[r2SCAN] LuNiAs (F-43m): atomic volume = 17.6 Å³ per atom
[r2SCAN+U] double perovskite Ca2FeOsO6 (P2_1/c): magnetisation μ0M = 0.20 T, ferromagnetic stabilization energy relative to the lowest competing magnetic order = 9 meV per magnetic atom
[r2SCAN] Zn3BeSe4(100) surface (P-43m): surface energy = 0.66 J/m2
[r2SCAN+D4] tsumoite (bismuth monotelluride): bulk modulus B = 29 GPa
[HSE06] MgTa2O4 (Pnnm): calculated smallest direct gap = 2.55 eV
[r2SCANh] Ni5MnTi2O12 (R3): largest atom-resolved magnetic moment = 2.53 μB, magnetisation μ0M = 0.00 T, ferromagnetic stabilization energy relative to the lowest competing magnetic order = -32 meV per magnetic atom
[r2SCAN] Cu13Al3 (Amm2): density ρ = 7.87 g/cm3, E_hull (compound itself excluded from the hull) = 29 meV atom⁻¹, E_coh per atom = 3.96 eV per atom, electronic density of states at the Fermi level N(EF) = 0.30 per eV per atom
[r2SCAN+DMFT at 600 K with a fixed double counting] Dy4VMn3BeB15 (Pm), double counting: fixed, bands: r2scan, kelvin: 600: change in resistivity ρ on lowering the assumed scattering rate from Γ to Γ/10 = 45 %, electronic contribution to the thermal conductivity of the paramagnetic phase at 600 K (DMFT) = 3.9 W/m·K
[r2SCAN] Fe3Co (P4/mmm): largest atom-resolved magnetic moment = 2.87 μB, magnetisation μ0M = 2.48 T, unsigned degree of spin polarisation at EF = 18 %, ferromagnetic stabilization energy relative to the lowest competing magnetic order = 220 meV per magnetic atom; vs experimental value: Fe3Co (phase not stated): saturation magnetisation = 2.504 T (298 K)
[r2SCAN] Zr4Pt2N(210) surface (Fd-3m): surface energy = 2.20 J/m2
[r2SCAN+rVV10] Ca7Ge4Cl28 (P-1): shear modulus μ = 6 GPa, Young's modulus = 15 GPa
[r2SCAN] L12 FeNi3 (Pm-3m): density ρ = 8.89 g/cm3, E_hull (compound itself excluded from the hull) = -29 meV atom⁻¹, E_coh per atom = 4.77 eV per atom, electronic density of states at the Fermi level N(EF) = 0.60 per eV per atom
[r2SCAN] ErTi2Pt9 (P4/mmm): E_form = -1.01 eV per atom
[r2SCAN] monoclinic cobalt diarsenide(001) surface, spin polarization neglected: surface energy = 1.16 J/m2
[r2SCAN] Ni11GaGe4Si2O24 (P-3m1) (remark: the magnetic order is undecided): net magnetic moment μ = 0.50 μB/atom
[r2SCAN] WOs3B8 (P6_3/mmc): atomic volume = 9.1 Å³ per atom